We ran DFT-r2SCAN on a pair made of a Zn-for-Al substitution and a Zn-for-Al substitution in wurtzite aluminum nitride (lowest-energy structure taken separately for each charge) (remark: not checked against measurements) and found that its transition level above valence band (0/-1) is 0.45 eV, its pressure coefficient of the transition level's height above the valence band (0/-1) is 3 meV/GPa and its pressure coefficient of the transition level's depth below the conduction band (0/-1) is 39 meV/GPa. When a Mn-for-In substitution in c-indium(III) oxide (6-fold O-coordinated In site, mean distance 2.18 Å, total magnetic moment 3 μB for q = +1 and 4 μB for q = 0, metastable configuration for q = 0) is calculated with HISS (remark: this method missed its lab check), the transition level above valence band (+1/0) is 1.96 eV and the transition level below conduction band (+1/0) is 1.59 eV. When interstitial Ti in Al7BN8 (Cm) (chemically ordered alloy) is calculated with G0W0@r²SCAN + r²SCAN relaxation energies (remark: a lower state may be missing; less sure for a partly filled d or f shell; a charge may not be stable; the host's gap may be too narrow; not converged with the cell's size; not checked against measurements), the transition level above valence band (-1/-2) is 4.04 eV. When a pair made of a S-for-C substitution and a C vacancy in 4H-silicon carbide (P63mc) (at the h site of C and the k site of C, spin moment 0 μB in charge state +2 and 1 μB in charge state +1) is calculated with DFT-r2SCAN (remark: this method missed its lab check), the transition level above valence band (+2/+1) is 1.07 eV and the transition level below conduction band (+2/+1) is 1.54 eV. We ran r²SCAN with HSE06 band edges on interstitial H in InAl3As4 (P-43m) (chemically ordered alloy) (remark: a lower state may be missing) and found that its transition level above valence band (+1/-1) is 0.98 eV and its transition level below conduction band (+1/-1) is 1.17 eV. When an additional cobalt atom in the amorphous Nb2O5 matrix (mean of per-cell minimum-energy sites) is calculated with DD-PBE0 on r²SCAN geometries (remark: not checked against measurements; a learned potential made the glass; charge or spin leaves the guest in some cells; an electronic state is unsure), the transition level above valence band (+2/0) is 4.04 eV. When a pair made of a substitutional Au dopant and a substitutional Bi dopant in diamond cubic silicon (lowest-energy structure taken separately for each charge) is calculated with DFT-HSE06 (remark: the spin is unsure), the transition level above valence band (+1/0) is 0.25 eV, the pressure coefficient of the transition level's height above the valence band (+1/0) is -3 meV/GPa and the pressure coefficient of the transition level's depth below the conduction band (+1/0) is -14 meV/GPa. We ran r²SCAN+rVV10 on r²SCAN geometries on an additional manganese atom in the amorphous HfO2 matrix (mean of per-cell minimum-energy sites) (remark: not checked against measurements; a learned potential made the glass) and found that its transition level above valence band (+4/+3) is 0.61 eV and its transition level above valence band (+3/+2) is 1.54 eV. We ran DFT-HSE06 on a Cr-for-Al substitution in GaAlSb2 (P-4m2) (chemically ordered alloy) (remark: spin-orbit coupling matters here, and is left out; less sure for a partly filled d or f shell; this method missed its lab check) and found that its transition level above valence band (0/-1) is 0.39 eV and its transition level below conduction band (0/-1) is 0.70 eV. We ran DD-PBE0 on r²SCAN geometries on an interstitial Y atom in porous organosilicate glass (SiCOH) with two methyls per three Si atoms (mean of per-cell minimum-energy sites) (remark: not checked against measurements; the glass is a bond-switching model) and found that its transition level above valence band (+2/+1) is 4.07 eV and its transition level above valence band (+1/0) is 7.75 eV. When a pair made of a C-for-O substitution and a Ge-for-Zr substitution in monoclinic zirconium dioxide (P21/c) (lowest-energy structure taken separately for each charge) is calculated with DFT-r2SCAN (remark: not checked against measurements), the transition level above valence band (+4/+2) is 1.78 eV, the pressure coefficient of the transition level's height above the valence band (+4/+2) is 7 meV/GPa and the pressure coefficient of the transition level's depth below the conduction band (+4/+2) is -6 meV/GPa. When a Fe-for-Be substitution in wurtzite beryllium oxide (P63mc) is calculated with DFT-HSE06 (remark: less sure for a partly filled d or f shell; a charge may not be stable; the carriers may be the host's own; the host's gap may be too narrow; this method missed its lab check), the transition level above valence band (+2/+1) is 0.05 eV and the transition level below conduction band (+2/+1) is 9.52 eV. When a pair made of a Sr-for-Hf substitution and a Ti-for-Hf substitution in HfZrO4 (HZO) (Pc) (ordered phase of the alloy, minimum-energy defect configuration at each q) is calculated with DD-r²SCAN (remark: the pair may not be bound; its two charges lie on unlike sites or axes; not checked against measurements), the transition level above valence band (-3/-4) is 5.70 eV, the pressure coefficient of the transition level's height above the valence band (-3/-4) is 32 meV/GPa and the pressure coefficient of the transition level's depth below the conduction band (-3/-4) is -18 meV/GPa. When interstitial B in cubic cadmium telluride is calculated with DFT-HSE06 (remark: a lower state may be missing; spin-orbit coupling matters here, and is left out; this method missed its lab check), the transition level above valence band (+3/+1) is 0.43 eV and the transition level below conduction band (+3/+1) is 1.15 eV. We ran DD-RSH-CAM on a W-for-Al substitution in Al4Sb3As (P-43m) (chemically ordered alloy) (remark: spin-orbit coupling matters here, and is left out; less sure for a partly filled d or f shell) and found that its transition level above valence band (+1/0) is 0.63 eV and its transition level below conduction band (+1/0) is 0.84 eV. We ran HISS on a vacancy of O next to a vacancy of Zn in wurtzite ZnO (P63mc) (net spin 1 μB at charge +1 and 0 μB at charge 0) (remark: this method missed its lab check) and found that its transition level above valence band (+1/0) is 0.96 eV and its transition level below conduction band (+1/0) is 2.50 eV.